DFT results

HSE06 gives Cu on La's site in hexagonal La2O3 (space group P-3m1) (charge +1, spin 1/2, about C1 symmetry, nucleus: La with 7 O at 2.33 to 2.78 Å, 2.78 Å from the atom with the most spin) (remark: a lower, rearranged state exists; the isotropic part lacks core polarization) an isotropic ¹³⁹La hyperfine coupling a of -12.3 MHz and an axial ¹³⁹La hyperfine coupling b (A∥ = a + 2b) of -1.05 MHz.

PBEsol on HSE06 geometries predicts that the complex formed by a La-on-Zr substitution and a N-on-O substitution (LaZr–NO) in zircon (ZrSiO$_4$) (charge 0, spin 1, about Cs symmetry, nucleus: La with 7 O at 2.30 to 2.47 Å and 1 N at 2.67 Å, part of the defect, 2.67 Å from the atom with the most spin) (remark: the ground state is unsure; the isotropic part lacks core polarization) has an isotropic ¹³⁹La hyperfine coupling a of 2.28 MHz and an axial ¹³⁹La hyperfine coupling b (A∥ = a + 2b) of 20.5 MHz.